First-principles data

cubic GaAl₃P₄ (P-43m), tungsten at the aluminum position (W_Al), ordered phase of the alloy by DFT-r2SCAN (remark: this charge state isn't settled) => nearest-neighbor W-P distance (charge state -1) 2.35 angstrom, off-center displacement of W (charge state -1) 0.00 angstrom